Calculated properties

r²SCAN+rVV10 predicts that P6222 TaGe2(10-11) on C2/c Pd5B2(100) has a work of separation W_sep of 3.13 J/m^2 and a closest atomic contact across the interface of 2.37 angstrom. r²SCAN+rVV10 gives the ZrSi2 (001)/Ta2O5 (100) interface (remark: this method failed a lab check: work of separation) a work of separation W_sep of 1.02 J/m^2.